formula	space group	system	method	remark	result
hydroxyl-covered monoclinic ZrO₂(001) with a bridging OH density of 7.5 × 10¹⁴ cm⁻²	-	O atom (in C9H21O3Ti; bonded to C and Ti, and to Zr of the surface) of the adsorbed product of the step O-H* + Ti(OiPr)4 → O-Ti(OiPr)3* + iPrOH, at a coverage of 0.93/nm²	HSE06 ΔSCF on r²SCAN+rVV10 geometries	its lab check passed, but had no case like this; the product may have lower forms	O 1s binding energy (referenced to the vacuum level of the adsorbate-free surface, calibrated to one measured line) 536.19 eV; O 1s relative binding energy (substrate line set to zero) 1.14 eV
OH-terminated amorphous Al₂O₃ (7.2 OH nm⁻²)	-	C atom (bonded to 3 H and C; 2.6 Å above the adsorbate-free surface's top heavy atom) of intact adsorbed Zr(NEtMe)4, at a coverage of 0.45/nm²	PBEsol ΔSCF on r²SCAN+rVV10 geometries	its lab check passed, but had no case like this; one small patch, and a learned potential made the glass; the surface is metastable, as it has a lower form; at best metastable, as a reacted form is lower; a bond of the surface opens	C 1s binding energy (referenced to the vacuum level of the adsorbate-free surface, calibrated to one measured line) 289.71 eV
interstitial Ga near the interface of amorphous Al2O3 on amorphous InGaZn4O7	-	6.7 Å into the amorphous InGaZn4O7 from interface 2, bonded to 5 O at charge +3, Fermi level at the VBM of amorphous InGaZn4O7, against α-Ga	DFT (r2SCAN)	one site in one model; includes a wider rearrangement of the stack; the defect moves or rebonds away from this site; not converged with the cell's size; not checked against measurements	formation energy, charge state +3 -6.14 eV
zinc blende GeSi	F4̄3m	Ge-site K (K_{Ge})	r²SCAN with HSE06 band edges	not converged with the cell's size	zero-phonon line energy E_ZPL for capture of a hole by the defect with charge -1 0.74 eV; Franck-Condon shift d_FC for capture of a hole by a center of charge -1 0.10 eV; ⟨ħω⟩ (h⁺ capture, initial q = -1) 32 meV; lower bound on the Huang–Rhys factor S for hole capture in charge state -1 3.1; classical hole capture barrier (q = -1) 1.05 eV; free-to-bound emission linewidth at 300 K (hole capture in charge state -1) 0.18 eV
monoclinic HfO2	P21/c	interstitial W, net spin 1 μB at charge +1 and 0 μB at charge 0	hybrid DFT (HSE06)	the spin is unsure; such barriers missed their lab check, and real ones can be far lower	E_b,n (classical, CC diagram, q = +1 before capture) 0.07 eV; E_b (Marcus), electron capture, q = +1 0.05 eV
otherwise H-covered diamond(110)	-	reaction CH3* → CH2* + H* (decomposition of an adsorbed fragment; the group's H moves to a surface C atom that is bonded to its site) at two bonded surface atoms (C-CH3 and bare C), 1.07 nm² cell	r²SCAN+rVV10	-	zero-point correction to the activation barrier -0.16 eV; zero-point correction to the reaction energy -0.02 eV
(0001)-oriented β-Si₃N₄ with 6.0 NH₂ and 6.0 NH surface species per nm²	-	band of the Si-N stretch of NH2 bonded to Si (2 modes per cell) at the reacting site before the step N-H* + SiH3(NiPr2) → N-SiH3* + HNiPr2, slab model with a cell area of 1.5 nm²	rev-vdW-DF2	-	bond length averaged over the stretching bonds 1.741 Å
reaction SiH₃Cl* → SiH₂Cl* + H* on Si-terminated TaSi₂(101̄2) precovered with 7.9 CH₃ per nm²	-	periodic surface cell of 1.53 square nanometres	rev-vdW-DF2	this method missed its lab check on clean surfaces' barriers; the surface itself rearranges; an adsorbed state may be short-lived; it may split as it lands; the layer has a lower arrangement that the search missed	activation energy (E_a) relative to the adsorbed reactant state 0.08 eV